DFT results

With PET-OMat-S (machine-learned potential), we obtain for hexagonal CrGe (P6/mmm, no. 191) a cell volume per atom of 15.1 A^3/atom.
With HSE06, we obtain for rhombohedral RuTe<sub>3</sub>V (R-3, no. 148) a magnetic moment of 0.42 μB/atom.
With r2SCAN+SOC, we obtain for orthorhombic AgCa<sub>6</sub>Pd<sub>5</sub> (010) (Cmmm, no. 65) (d<sub>slab</sub> = 7.4 Å) a work function Φ of 3.03 eV.
Calculations on tetragonal Ir<sub>2</sub>PtTi<sub>3</sub> (P4/mmm, no. 123) with r2SCAN yield a cell volume per atom of 15.1 A^3/atom.
Calculations on a neutral Ni vacancy in Ti2RhNiSb2 (R3m) (24-atom cell, from the pure elements) with TM (remark: doubtful: it includes the strain energy of another functional's geometry) yield a formation energy E<sub>f</sub> of 1.06 eV.
With PBEsol, we obtain for orthorhombic ordered Hf<sub>0.25</sub>Ti<sub>1.75</sub>N (Imm2, no. 44) (remark: without LO-TO splitting) an ω<sub>max</sub>(Γ) of 646 cm^-1.
With r2SCAN+rVV10, we obtain for a neutral vacancy on the S sublattice in monoclinic Cl<sub>2</sub>Mn<sub>2</sub>S (C2/m, no. 12) (simulation box of 30 atoms) a cell spin magnetic moment of 0.000 Bohr magnetons and a largest on-site spin moment of 4.464 Bohr magnetons.
Calculations on substitutional Cl on the B site (9-fold site) in monoclinic B<sub>4</sub>Ba<sub>2</sub>Pd<sub>5</sub> (C2/m, no. 12) (1 out of 12) with PBEsol yield a D(E) averaged from about 0.4 eV below to about 0.4 eV above E<sub>F</sub> of 0.288 states/eV per atom.
With HSE06, we obtain for a (001) film of YZn<sub>3</sub> (~10 Å thick) a D(E) averaged from about 0.2 eV below to about 0.2 eV above E<sub>F</sub> of 0.516 states/eV per atom.
Calculations on rhombohedral ordered Cd<sub>0.25</sub>Zn<sub>0.75</sub>Se<sub>0.5</sub>Te<sub>0.5</sub> (R3m, no. 160) with Stillinger-Weber (force field) yield a cell volume per atom of 26.7 A^3/atom.
With LAK, we obtain for orthorhombic KNi<sub>2</sub>SeTe (Cmcm, no. 63) (remark: doubtful: it includes the strain energy of another functional's geometry) an enthalpy of formation of -0.47 eV per atom.
Calculations on Al4Te5S (Cm) with r2SCAN yield a cell volume per atom of 33.0 A^3/atom.
With PBEsol, we obtain for Pt4NiCu5 (C2/m) a lowest optical phonon frequency at Γ (imaginary shown as negative) of 67.36 cm^-1.
With r2SCAN, we obtain for Bi substituting for Cu (site 2 of 2) in Cu3SbSe4 (I-42m) (1 in 24) a substitution energy E<sub>sub</sub> of 1.30 eV.
Calculations on monoclinic Ag<sub>2</sub>BaF<sub>8</sub>Ir (P2/m, no. 10) with vdW-DF-cx yield a D(E) averaged from about 0.4 eV below to about 0.4 eV above E<sub>F</sub> of 0.481 states/eV per atom, a spin polarization near E<sub>F</sub> of -35.66 % and a largest on-site spin moment of 0.589 Bohr magnetons.
With TM, we obtain for trigonal IO<sub>6</sub>PtRb (11-20) (P312, no. 149) (d<sub>slab</sub> = 7.8 Å) a theoretical smallest direct gap of 1.031 eV.
With MACE-MPA-0 (machine-learned potential), we obtain for rhombohedral Cu<sub>2</sub>MgZn<sub>4</sub> (0001) (R-3m, no. 166) (d<sub>slab</sub> = 12.4 Å) a surface energy per unit area of 0.90 J/m^2.
With HSE06, we obtain for substitutional Pt on the Ni site in cubic NiTi<sub>2</sub> (Fd-3m, no. 227) (1 out of 8) (remark: doubtful: it includes the strain energy of another functional's geometry) a substitution energy E<sub>sub</sub> of -1.75 eV.
With MS1, we obtain for monoclinic C<sub>12</sub>Mg<sub>7</sub>Re (C2/m, no. 12) (two dopants in close proximity) a theoretical largest E<sub>g</sub> near the Fermi energy of 0.202 eV and a theoretical electronic gap between occupied and empty levels of 0.000 eV.
With MACE-MPA-0 (machine-learned potential), we obtain for a neutral vacancy on the Cu sublattice (4-fold site) in trigonal Cu<sub>4</sub>NaS<sub>4</sub> (P-3m1, no. 164) (36-atom cell, chemical potentials of the pure elements) a formation energy E<sub>f</sub> of 0.82 eV.
Calculations on a neutral vacancy on the F sublattice (5-fold site) in tetragonal AgCs<sub>2</sub>F<sub>5</sub> (P4/mmm, no. 123) (simulation box of 32 atoms) with r2SCAN (remark: doubtful) yield a theoretical electronic gap between occupied and empty levels of 0.160 eV.
With PBEsol, we obtain for Sr3BiO6 (R-3) an enthalpy of formation of -2.05 eV per atom.
With r2SCAN, we obtain for a neutral vacancy on the Sn sublattice (site 3 of 4) in trigonal ordered Si<sub>0.5</sub>Sn<sub>0.5</sub> (P3m1, no. 156) (simulation box of 32 atoms) an average outward relaxation of the first-neighbor shell around the defect of -0.808 Å and a maximum host-atom displacement Δr<sub>max</sub> of 2.724 Å.
Calculations on AgSn4 (Ccce) with revTPSS yield a D(E) averaged from about 0.4 eV below to about 0.4 eV above E<sub>F</sub> of 0.469 states/eV per atom.
Calculations on trigonal Au<sub>2</sub>CuNi<sub>3</sub>Sn<sub>6</sub> (11-20) (P-31m, no. 162) (d<sub>slab</sub> = 3.5 Å) with HSE06 (remark: doubtful) yield a work function Φ of 4.59 eV.
Calculations on a neutral Zn-on-La antisite in cubic GeLa<sub>2</sub>Zn (Fm-3m, no. 225) (simulation box of 32 atoms) with r2SCAN+D3(BJ) (remark: doubtful: the average over energy may be far from the value at the Fermi level itself, and can even change the other way) yield a D(E) averaged from about 0.4 eV below to about 0.4 eV above E<sub>F</sub> of 0.646 states/eV per atom.
With rVV10, we obtain for orthorhombic AsCa<sub>2</sub>MgP (110) (Cmc2<sub>1</sub>, no. 36) (d<sub>slab</sub> = 12.2 Å) a theoretical smallest direct gap of 0.765 eV.
Calculations on substitutional Sc on the Y site (6-fold site) in hexagonal Ga<sub>2</sub>Ni<sub>3</sub>Y (P6/mmm, no. 191) (1 out of 6) with PBEsol yield a D(E) averaged from about 0.4 eV below to about 0.4 eV above E<sub>F</sub> of 0.556 states/eV per atom.
With AM05, we obtain for substitutional Cd on the Au site in cubic Au<sub>3</sub>NbTe<sub>4</sub> (P-43m, no. 215) (1 out of 12) (remark: doubtful: the moment doesn't fit the electron count, so bands are partly filled on this k-mesh) a cell spin magnetic moment of 0.748 Bohr magnetons and a largest on-site spin moment of 0.274 Bohr magnetons.
With PBEsol, we obtain for hexagonal C<sub>2</sub>InSZr<sub>4</sub> (P-6m2, no. 187) (remark: without LO-TO splitting) an ω<sub>max</sub>(Γ) of 582 cm^-1.
Calculations on hexagonal O<sub>3</sub>Y<sub>2</sub> (10-11) (P-3m1, no. 164) (d<sub>slab</sub> = 11.1 Å) with HSE06 yield a theoretical smallest direct gap of 1.246 eV. Experiment gives bulk O3Y2 (cubic, Ia-3) a band gap of 5.6 eV.
Calculations on a neutral Sr-on-Ba antisite (next to 1 Ba, 12 Mg and 3 Sr) in trigonal ordered Ba<sub>0.75</sub>Sr<sub>0.25</sub>Mg<sub>2</sub> (P3m1, no. 156) (36-atom cell, chemical potentials of the pure elements) with PBEsol yield a formation energy E<sub>f</sub> of -0.01 eV.